DFT results

Q: What does HSE06 give for Zn3PdIr2 [#65]?
A: The volume is 13.7 Å³ per atom.